Calculated properties

rev-vdW-DF2 run on the reaction MoCp(CO)2(NO)* → Mo(CO)2(NO)* + (Cp)* on Mo(321) precovered with 10.8 O per nm², 1.67 nm² cell (remark: this method missed its lab check on clean surfaces' barriers; the surface itself rearranges; the layer rearranges into a higher form than its reference, and a lower one may exist; only an estimate, as no saddle converged) finished: activation energy from the adsorbed reactant = 2.59 eV, saddle-point energy with respect to the gaseous reactant = -0.54 eV
r2SCAN+rVV10//rev-vdW-DF2 run on elementary step cyclo[C(O)CHCHCHCHCH]* → cyclo[CCHCHCHCHCH]* + O* on the Rh(100) surface (remark: the same calculation in rev-vdW-DF2 missed its lab check) finished: activation energy from the adsorbed reactant = 1.74 eV
RPBE//rev-vdW-DF2 run on elementary step N2H4* → 2 NH2* on an Ir(211) slab with 1.6 EtCp/nm² precoverage, cell cross-section 1.82 nm^2 finished: activation energy from the adsorbed reactant = 0.12 eV, transition-state energy relative to the separately adsorbed products = 2.63 eV